Simulation summary

rev-vdW-DF2 run on reaction MoCp(CO)2* → MoCp(CO)* + CO* on Mo(111) (remark: this method missed its lab check; the saddle has no imaginary mode on a rigid slab) finished: transition-state energy relative to the adsorbed reactant = 0.30 eV
RPBE//rev-vdW-DF2 run on reaction Ru(PhEt)(chd)* → Ru(cyclo[C(CH2CH2)CHCHCHCHCH])(chd)* + H* on Ru(10-15), PhEt: ethylbenzene, chd: 1,3-cyclohexadiene (remark: a bond is so stretched that an adsorbate may be little more than its pieces) finished: transition-state energy relative to the adsorbed reactant = 0.62 eV